Simulation summary

a bilayer of GaSe-type Ga2SeTe (Se-Ga-Ga-Te from the bottom) on GaSe-type Ga2SeTe (Te-Ga-Ga-Se from the bottom) in AbbA CbbC stacking, sites lettered from the bottom, anions in capitals; HSE06 on r2SCAN+rVV10 geometries (remark: not checked against measurements); valence band maximum relative to the vacuum above (at 0.07 of the way from Γ to K): -5.419 eV; share of the valence band maximum on layer 1 from the bottom: 50 %; share of the valence band maximum on layer 2 from the bottom: 50 %; conduction band minimum relative to the vacuum above (at Γ): -3.646 eV; share of the conduction band minimum on layer 1 from the bottom: 50 %; share of the conduction band minimum on layer 2 from the bottom: 50 %
amorphous In-Ga-Zn oxide (In:Ga:Zn = 2:1:2), O atom (neighbours Ga at 1.81 Å (which has 4 O), Zn at 2.01 Å (3 O), In at 2.43 Å (6 O), In at 2.51 Å (6 O); 3.15 Å from the defect) at an O vacancy (charge 0; the missing O was bonded to 3 In and 1 Zn; nearest metals In at 1.7 Å, Zn at 1.8 Å, In at 2.1 Å, In at 2.6 Å and Zn at 3.5 Å); HSE06 on r2SCAN geometries (remark: such values missed their lab check; a learned potential made the glass); quadrupole coupling C_Q of ¹⁷O: -3.06 MHz; field-gradient asymmetry η: 0.71
wurtzite zinc oxide, O interstitial, N↑ − N↓ equivalent to 1 μB at q = +1 and 0 μB at q = 0; HSE06 hybrid DFT (remark: from an extrapolated curve; such values missed their lab check); relaxation energy (charge +1, from the geometry of charge 0): 1.02 eV; Huang Rhys factor (charge +1, from the geometry of charge 0): 31
4H-silicon carbide, complex of a Cl-for-C substitution and a B-for-C substitution, 4H polytype, charge state -2, first C site: 4 Si neighbours at 1.88–1.90 Å, second C site: 4 Si neighbours at 1.89 Å; r2SCAN meta-GGA (remark: such values missed their lab check; the frozen core may make Si's shifts 10 to 20% too large); initial-state Si 2p binding-energy shift from the perfect crystal (one atom 4.0 Å from the defect's centre): -1.23 eV; initial-state Si 2p binding-energy shift from the perfect crystal (one atom 4.5 Å from the defect's centre): -0.54 eV
fluorinated cubic bixbyite Y$_2$O$_3$(111) (initial bridging F density 3.1 nm⁻²) at an adsorbed HF coverage of 4.1 nm⁻², cell area 1.94 nm²; r2SCAN+rVV10 (remark: a rebuilt layer, which a real surface needn't reach; from a provisional projection); mean ICOHP of the intact back bonds to Y before the modification (surface O bonded to 1 H of the added atoms): -4.34 eV; mean ICOHP of the intact back bonds to Y after the modification (surface O bonded to 1 H of the added atoms): -2.58 eV
CoH(PF$_3$)$_4$* dissociation to Co(PF$_3$)$_4$* and H* on the Co/Si-terminated CoSi(100) surface with 12.8 preadsorbed Si atoms per nm², A = 1.56 nm²; RPBE//rev-vdW-DF2 (remark: no saddle was found on the path); energy of the proposed path's top above the separately adsorbed products: 1.34 eV; energy of the proposed path's top relative to the gas-phase reactant: 0.86 eV
monoclinic zirconia [P2$_1$/c], complex of an Y-for-Zr substitution and a Cl-for-O substitution, charge -1, spin 1/2, on the O site with 3 Zr at a mean 2.09 Å, about C1 symmetry, nucleus: O with 4 Zr at 2.15 to 2.29 Å, 3.76 Å from the atom with the most spin; DD-PBE0 on HSE06 geometries; isotropic ¹⁷O hyperfine coupling a: -0.67 MHz; axial ¹⁷O hyperfine coupling b (A∥ = a + 2b): -2.40 MHz; quadrupole coupling eQVzz/h of ¹⁷O: -0.46 MHz; net spin on the atom (in its Voronoi cell): 0.023 electrons
HZO [Pc], complex of a H interstitial defect and a W-for-Hf substitution, N↑ − N↓ equivalent to 0 μB at q = +3 and 1 μB at q = +2; HSE06 hybrid DFT (remark: the pair isn't bound at some charges; such barriers missed their lab check, and real ones can be far lower); classical capture barrier from the configuration-coordinate curves (electron capture at charge +3): 0.94 eV; Marcus capture barrier (electron capture at charge +3): 0.75 eV
borosilicate glass with a 4:15 molar ratio of boron to silicon (model composition Si$_{30}$B$_8$O$_{72}$), reaction Si-O + HCl → Si-Cl + H-O of one molecule with one Si-O bond, one site chosen for a low-lying TS, d(Si–O) = 1.62 Å, ∠Si–O–Si = 127°, 4 O on the attacked Si, 2 Si on the leaving O; PBE0-D3(BJ) on r2SCAN+rVV10 geometries (remark: the same calculation in r2SCAN+rVV10 missed its lab check on reaction energies; the glass is a bond-switching model); reaction energy (from the free gas and the empty glass, negative if favourable): 0.56 eV
cubic barium fluoride [Fm$\bar{3}$m], structure prototype: CaF2; r2SCAN meta-GGA; lattice constant a: 6.194 Å [measured: a = 6.187 Å (fluorite type)]
bare α-quartz SiO$_2$(0001) reconstructed into surface Si–O–Si bridges, etch step (*O)2SiF2 + HF(g) + HF(g) → (*O)SiF3 + *OH + HF(g) (HF breaking the Si-O back bond, with a second HF as the proton's relay; once the site has reacted with 2 HF), in-plane cell area of 1.44 nm²; RPBE//r2SCAN+rVV10 (remark: not checked against measurements; a better way to the gas may need less); desorption energy of the gaseous product: 0.09 eV
reaction IrCp(CO)2* → IrCp(CO)* + CO* on Ir(100); harmonic transition-state theory on RPBE//rev-vdW-DF2 (remark: an adsorbate's ring lies on the surface, and has nearly left its metal; it probably has a faster way to split; no saddle, as the path falls straight to the products); log10 of the forward rate constant in s⁻¹ (200 °C): 11.6; log10 of the forward rate constant in s⁻¹ (300 °C): 11.8; log10 of the forward rate constant in s⁻¹ (400 °C): 12.0; log10 of the backward rate constant in s⁻¹ (300 °C, per site at unit coverages): 6.7
cubic aluminum phosphide [F$\bar{4}$3m], shear plane (111), shear direction [11$\bar{2}$], remaining stresses zero; r2SCAN meta-GGA; strain energy (at 42% shear strain): 295.8 meV/atom; strain energy (at 45.5% shear strain): 332.3 meV/atom; strain energy (at 49% shear strain): 366.9 meV/atom
zinc blende boron nitride, Co-for-B substitution, charge +1, spin 1/2, about Cs symmetry, nucleus: N with 4 B at 1.54 to 1.57 Å, 3.97 Å from the atom with the most spin; r2SCAN on HSE06 geometries; quadrupole coupling eQVzz/h of ¹⁴N: -0.28 MHz; net spin on the atom (in its Voronoi cell): 0.017 electrons
reaction Rh(C2H4)2(acac)* → Rh(C2H4)(acac)* + C2H4* on Rh(211) precovered with 5.6 CH3 per nm², 1.78 nm² cell, acac: acetylacetonate; harmonic transition-state theory on rev-vdW-DF2 (remark: this method missed its lab check on clean surfaces' barriers; DFT didn't follow the whole path; may be too fast, as any rise to the separated fragments isn't counted); log10 of the forward rate constant in s⁻¹ (200 °C): 9.7; log10 of the forward rate constant in s⁻¹ (300 °C): 10.3; log10 of the forward rate constant in s⁻¹ (400 °C): 10.7; log10 of the reaction probability per collision from the gas (300 °C, if the layer doesn't block it): -2.1
reaction Ni(tmeda)(C2H4)Cl* → Ni(tmeda)Cl* + C2H4* on Al-terminated Ni2Al3(10-11), tmeda: tetramethylethylenediamine; optB88-vdW//rev-vdW-DF2 (remark: the same calculation in rev-vdW-DF2 missed its lab check; the saddle has no imaginary mode on a rigid slab; the top lies below the separated reactants or products); activation barrier from the adsorbed reactant: -0.03 eV
freestanding (001)-oriented HfO$_2$ thin film 6 cation layers thick, cut from the ferroelectric orthorhombic Pca2_1 phase, c-axis polar slab, 1×2 periodicity, 2 × (OH⁻ on the positive, H⁺ on the negative face), 1 Al_Hf and 1 F_O per 52 Å² cell, dopants in the film's middle layers; r2SCAN on r2SCAN+rVV10 geometries (remark: not checked against measurements; includes a rearrangement of a face); solution energy (taking up corundum and HF and giving off monoclinic HfO2 and H2O): -0.461 eV per Al
fluorinated β-Ga2O3(010), with 11.6 F per nm², ligand transfer F* + AlCl(CH3)2 → Cl* + AlF(CH3)2, which hands Cl to a top Ga atom (originally bonded to 3 F and 2 O), 1.37 nm² cell; r2SCAN+rVV10 (remark: not checked against measurements; the ligand ends on another atom; the surface is metastable, as it has a lower form); reaction energy (from the most strongly bound state found to the separated products): 2.69 eV
alpha-arsenic triselenide, Co interstitial defect; r2SCAN+rVV10 (remark: a lower state may be missing); unpaired electrons (charge +1): 2; unpaired electrons (charge 0): 1; unpaired electrons (charge -1): 0.0; unpaired electrons (charge -2): 1; local moment on the Co atom (charge +1, in its PAW sphere): 1.81 μB; local moment on the Co atom (charge 0, in its PAW sphere): 1.28 μB
corundum (alumina), In-for-Al substitution, lowest-energy configuration for each charge state; DD-r2SCAN (remark: the supercell may bias an open shell's anisotropy; not checked against measurements); lowest principal value of the elastic dipole (positive if it expands the crystal) (charge +1, Fermi level at the valence band top): 16.3 eV; middle principal value of the elastic dipole (positive if it expands the crystal) (charge +1, Fermi level at the valence band top): 19.4 eV; highest principal value of the elastic dipole (positive if it expands the crystal) (charge +1, Fermi level at the valence band top): 22.6 eV
solid Cr(C8H12BN)(CO)3 (C8H12BN has SMILES C1=CB2CCCCN2C=C1), molecular crystal, space group P21/c, 4 formula units per primitive cell; rev-vdW-DF2; density: 1.581 g/cm³; lattice constant along the unique axis: 11.032 Å; lowest optical phonon wavenumber at Γ: 34 cm-1
the aqueous cleavage of the Y-O bond of Y(OH)2(H2O)-OSi(OH)3 (a cluster model of a silicate of Y) by HF with H3O⁺, 3 further explicit waters, etchant at 1 mol/L, its parts already together, a path on which the metal first binds the new group; ωB97M-V/SMD//B3LYP-D4 (remark: this method missed its lab check; the metal has fewer neighbors than in many solids, so may react far more easily than its film; the metal may hold too few waters; ωB97M-V's barriers on metals are below measured ones; forms with a further bridge, which can be much lower, were left out); gas-phase electronic part of the Gibbs energy barrier at 25 °C: 36.5 kJ/mol; continuum solvation part of the Gibbs energy barrier at 25 °C: 6.2 kJ/mol; zero-point part of the Gibbs energy barrier at 25 °C: -1.4 kJ/mol; thermal enthalpy part of the Gibbs energy barrier at 25 °C: -4.3 kJ/mol; entropic (-TΔS) part of the Gibbs energy barrier at 25 °C: 9.2 kJ/mol
cubic ruthenium monosilicide [Pm$\bar{3}$m], freestanding 0.96-nm-diameter nanowire oriented along the [110] direction, wire stoichiometry Ru$_{12}$Si$_{12}$, 24 atoms in the 1D unit cell; r2SCAN meta-GGA (remark: not checked against measurements); excess energy over the bulk crystal (0 K): 0.728 eV/atom; excess energy per nominal surface area (0 K): 2.25 J/m²
Mo [Im-3m], ordered alloy with Ru on 1 of 16 Mo sites, neutral Mo15Ru cell of symmetry Pm-3m; RPBE; mean lattice constant a (of the host's cell): 3.168 Å